Computed values

Q: What does optB88-vdW//rev-vdW-DF2 give for SiH₃CH₃* → CH₃* + SiH₃* on Cp-precovered (1.9 nm⁻²) Ni/Si-terminated NiSi(111) (1.54 nm² surface supercell) (remark: not checked against measurements; an adsorbed state may be short-lived)?
A: The ΔE of reaction with adsorbates at infinite separation is -1.20 eV.

Q: What does RPBE//r2SCAN+rVV10 give for the etch step (*N)2(*NH)SiF + HF(g) + NH3(g) → (*N)(*NH)SiF2 + *NH + NH3(g) (HF breaking the Si-N back bond (to *N), with NH3 as the proton's relay) on (0001) surface of β-Si₃N₄ with 6.0 NH₂ nm⁻² and 6.0 NH nm⁻² (surface unit cell of 1.50 nm²) (remark: not checked against measurements)?
A: The ΔEr from isolated reactants to desorbed products is 0.89 eV, the minimum ΔE_rxn over the sites sampled (separated reactants → separated products) is 0.22 eV and the reaction energy before product desorption, relative to the separated reactants is 0.86 eV.

Task: estimate the rev-vdW-DF2 result for the reaction CuCl* + H* → Cu* + HCl* on Al/Cu-terminated θ-CuAl2(101) (remark: this method puts whole depositions too far uphill).
Answer: ΔE of reaction with adsorbates at infinite separation 1.38 eV

Q: What does r2SCAN+rVV10//rev-vdW-DF2 give for the splitting of adsorbed H₂ into 2 adsorbed hydrogen atoms on the ruthenium (0001) surface carrying 2.9 CH₂CHCH₂ species per square nanometer (1.02 nm² surface supercell) (remark: not checked against measurements)?
A: The ΔE of reaction with adsorbates at infinite separation is -0.84 eV.

Q: What does rev-vdW-DF2 give for the reaction cyclo[CH2CH2CH2CH2CHCH]* → cyclo[CH2CH2CH2CHCHCH]* + H* on Ir(100) (remark: not checked against measurements)?
A: The ΔE of reaction with adsorbates at infinite separation is -0.60 eV.

Task: estimate the rev-vdW-DF2 result for the Al(CH₃CH(CH₂)CH₃)3Cl* → Al(CH₃CH(CH₂)CH₃)2Cl* + CH₃CH(CH₂)CH₃* step on Al-terminated ZrAl₃(110) in the D0₂₃ (tI16) structure (remark: this method puts whole depositions too far uphill).
Answer: ΔE of reaction with adsorbates at infinite separation -0.57 eV

Task: estimate the PBE0-D3(BJ) on r2SCAN+rVV10 geometries result for the reaction Se-Se + HF → Se-F + H-Se of one molecule with one Se-Se bond in amorphous phase of As₂Se₃ (at one 2.35 Å bond picked for a low transition state, for a low product and as typical, with the attacked Se bonded to 1 Se and 1 As, and the leaving Se to 1 Se and 1 As at an angle of 101° to the bond) (remark: the same calculation in r2SCAN+rVV10 missed its lab check on reaction energies; a learned potential made the glass; other bonds change too; the attacked bond doesn't fully break).
Answer: energy change on reaction, starting from the free gas and the gas-free glass (negative when favoured) 1.31 eV

Q: What does optB88-vdW//rev-vdW-DF2 give for the reaction SiHCl3* → SiHCl2* + Cl* on Si/Ti-terminated Ti5Si3(0001) (remark: not checked against measurements; the program warned about an electronic state)?
A: The ΔE of reaction with adsorbates at infinite separation is -1.89 eV.

Task: estimate the optB88-vdW//rev-vdW-DF2 result for the reaction MoCp2* + H* → Mo(Cp)* + CpH* on Mo/N-terminated β-Mo2N(001) (remark: this method puts whole depositions too far uphill; an adsorbate's ring lies on the surface, and has nearly left its metal).
Answer: ΔE of reaction with adsorbates at infinite separation -0.16 eV

Task: estimate the r2SCAN+rVV10//rev-vdW-DF2 result for the CH₃CH(CH₂)CH₃* → CH₃C(CH₂)CH₃* + H* step on a η2-CuAl(001) slab with Al/Cu termination, Miller indices referred to axes b < c < a (remark: not checked against measurements).
Answer: ΔE of reaction with adsorbates at infinite separation 0.41 eV

Task: estimate the r2SCAN+rVV10 result for the reaction Si-H + H2 → Si-H + H2 of one molecule with one Si-H bond in hydrogenated amorphous silicon carbonitride (SiCN:H) with 21% H (modelled as Si46N32C26H28) (lowest found in a search over such bonds) (remark: this method missed its lab check on reaction energies; the glass is a bond-switching model; this glass's gap and easiest reactions may be those of defects; an exchange, so it measures only a rearrangement of the glass).
Answer: reaction energy (relative to the gas-phase molecule and pristine glass, by-product in the gas phase, negative if exothermic) 0.00 eV

Q: What does RPBE//rev-vdW-DF2 give for the reaction Pt(CH3)(cod)* → Pt(cod)* + CH3* on Pt(111) (cod: 1,5-cyclooctadiene) (remark: this method puts whole depositions too far uphill)?
A: The ΔE of reaction with adsorbates at infinite separation is -1.31 eV.